{"formula": "tetragonal CuGe₃Pd₄Sr₂", "sg": "P4̄m2, tetragonal", "case": "neutral antisite Ge on the Pd sublattice (site 3 of 3), supercell of 30 atoms", "xc": "r2SCAN+SOC", "density of electronic states g(E) within roughly 0.4 eV on either side of the Fermi level [states/eV per atom]": 0.467}
{"formula": "cubic RuV₇", "sg": "Im3̄m, cubic", "xc": "r2SCAN+SOC", "density of electronic states g(E) within roughly 0.4 eV on either side of the Fermi level [states/eV per atom]": 1.266}
{"formula": "rhombohedral La₃Pt₄", "sg": "R3̄, rhombohedral", "case": "Co atom occupying a Pt lattice site (site 2 of 3), 1 in every 16 substituted", "xc": "HISS", "density of electronic states g(E) within roughly 0.4 eV on either side of the Fermi level [states/eV per atom]": 0.374}
{"formula": "tetragonal Ge₂LaNiRu", "sg": "I4̄m2, tetragonal", "xc": "HSE06 hybrid DFT", "density of electronic states g(E) within roughly 0.4 eV on either side of the Fermi level [states/eV per atom]": 0.347}
{"formula": "trigonal AlNb₃V₈", "sg": "P3m1, trigonal", "case": "Ti atom occupying a vanadium lattice site (site 2 of 4), 1 in every 24 substituted", "xc": "DFT (PBEsol)", "density of electronic states g(E) within roughly 0.4 eV on either side of the Fermi level [states/eV per atom]": 1.128}
{"formula": "orthorhombic HfSc₄Y", "sg": "Amm2, orthorhombic", "case": "Zr atom occupying an Y lattice site, 1 in every 6 substituted", "xc": "r2SCAN meta-GGA", "density of electronic states g(E) within roughly 0.4 eV on either side of the Fermi level [states/eV per atom]": 1.425}
{"formula": "Ni5Cu7", "sg": "C2/m", "case": "Ag substituting for Ni (next to 10 Cu and 2 Ni), 1 in 15", "xc": "r2SCAN+rVV10", "density of electronic states g(E) within roughly 0.4 eV on either side of the Fermi level [states/eV per atom]": 1.012}
{"formula": "triclinic As₅In₆Sb", "sg": "P1̄, triclinic", "xc": "r2SCAN+D3(BJ)", "density of electronic states g(E) within roughly 0.4 eV on either side of the Fermi level [states/eV per atom]": 0.438}